crystal	symmetry	case	method	result
osbornite (titanium mononitride)	-	uniaxial strain ε = +1% along [001]	PW91	lowest optical-branch frequency at the BZ center (negative for an imaginary mode) 475.7 cm-1
HfGeN₂	P4/mmm	-	r2SCAN+rVV10	density of states within about 0.2 eV of the Fermi energy 0.327 states/eV per atom; mean Fermi velocity ⟨v_F⟩ 7.452 10⁵ m/s
Co7GeSi	P3m1	at 9 GPa	WC	density of states within about 0.2 eV of the Fermi energy 1.135 states/eV per atom; spin polarization near the Fermi level -59.42 %; largest atomic spin magnetic moment 1.505 μB
Mn₂SSe	C2/m	uniaxial strain ε = -0.8% along [001]	hybrid DFT (HSE06)	net magnetic moment μ 0.00 μB per atom